{"compound": "InGaZnO4 in the amorphous phase", "system": "O atom (neighbours Ga at 1.93 Å (which has 5 O), Zn at 1.93 Å (5 O), Zn at 1.96 Å (3 O), In at 2.54 Å (6 O); 2.88 Å from the defect) at interstitial H (charge -1; as H on metal; nearest metals Zn at 1.6 Å, Zn at 1.7 Å, In at 3.2 Å, In at 3.2 Å and Ga at 3.3 Å)", "method": "DFT (r2SCAN)", "remark": "such values missed their lab check; a learned potential made the glass; usually not the lowest form at this charge; the sign means little, as η is near 1", "¹⁷O C_Q [MHz]": 1.32, "quadrupolar asymmetry parameter η_Q": 0.90}
{"compound": "a-InGaZnO (In:Ga:Zn = 1:3:6)", "system": "O atom (bonded to 1 In, 1 Ga and 2 Zn; 3.79 Å from the defect) at interstitial H (charge -1; as H on metal; nearest metals Ga at 1.6 Å, Zn at 1.9 Å, Ga at 2.5 Å, Zn at 3.2 Å and Zn at 3.5 Å)", "method": "DFT (r2SCAN)", "remark": "such values missed their lab check; a learned potential made the glass; usually not the lowest form at this charge; the sign means little, as η is near 1", "¹⁷O C_Q [MHz]": -2.44, "quadrupolar asymmetry parameter η_Q": 0.93}
{"compound": "a-InGaZnO (In:Ga:Zn = 1:4:1)", "system": "O atom (bonded to 1 In and 2 Ga at 1.87 to 2.08 Å), defect-free quenched configuration #2", "method": "r2SCAN with semicore states", "remark": "such values missed their lab check; a learned potential made the glass", "¹⁷O C_Q [MHz]": 5.61}
{"compound": "In2O3 in the amorphous phase", "system": "O atom (bonded to 4 In at 2.22 to 2.47 Å), defect-free quenched configuration #4", "method": "DFT (r2SCAN)", "remark": "such values missed their lab check; a learned potential made the glass", "¹⁷O C_Q [MHz]": -2.74, "quadrupolar asymmetry parameter η_Q": 0.83}
{"compound": "amorphous In-Ga-O with In:Ga = 3:1", "system": "O atom (bonded to 3 In; 3.14 Å from the defect) at an O vacancy holding two H (charge +2; as one H on metal and a hydroxyl; the missing O was bonded to 1 In and 2 Ga; nearest metals Ga at 1.7 Å, Ga at 2.2 Å, In at 2.4 Å, In at 3.2 Å and Ga at 3.4 Å)", "method": "HSE06 on r2SCAN geometries", "remark": "such values missed their lab check; a learned potential made the glass; includes a lasting rearrangement of the glass", "¹⁷O C_Q [MHz]": 6.46}